Li2AgF5 (C2/m) by DFT-HSE06 => calculated minimum direct energy gap 1.70 eV
palmierite-type Ba3Nb2O8 (R-3m) by DFT-r2SCAN => bulk modulus B 74 GPa
Mn4Fe2Ga3 (C2/m), double counting: fixed, bands: pbesol, kelvin: 600 by PBEsol+DMFT at 600 K with a fixed double counting, paramagnetic => PM-state E_gap (DMFT) 0.0 eV, largest long-time local moment (z component, paramagnetic DMFT) 3.01 μB, largest equal-time local moment ⟨m_z²⟩^(1/2) from dynamical mean-field theory (DMFT) 3.31 μB
spinel CdV2O4 by DFT-r2SCAN => magnetic moment per atom 0.00 Bohr magnetons per atom
ThBN (Cmcm) by DFT-r2SCAN => formation energy per atom -1.34 eV per atom
Ca5MnO6 (C2/m) by DFT-r2SCAN => bulk modulus 122 GPa, shear elastic modulus 74 GPa, Young's modulus 185 GPa
CaNi5 (P6/mmm) by DFT-r2SCAN => shear elastic modulus 72 GPa, Young's modulus 184 GPa
Bi2O2Te (I4/mmm) by DFT-r2SCAN => density 9.43 g/cc, decomposition energy ΔEd (compound minus competing phases) -7 meV/atom, E_coh 3.46 eV per atom
CoAl2 (Fd-3m) by DFT-r2SCAN => calculated band gap 0.00 eV
MnCr2O8 (0001) surface (P-3) by r2SCAN+rVV10 => E_vac − E_VBM 8.97 eV
ZrCrAs (P-62m) by DFT-r2SCAN => maximum on-site magnetic moment 2.81 μB, μ0M 0.58 T, absolute DOS spin polarization at EF 66 %, ferromagnetic stabilization energy relative to the lowest competing magnetic order 41 meV per magnetic atom
CsMgBr3 (P63/mmc) by r2SCAN+rVV10 => density 4.14 g/cc, decomposition energy ΔEd (compound minus competing phases) -39 meV/atom, E_coh 3.32 eV per atom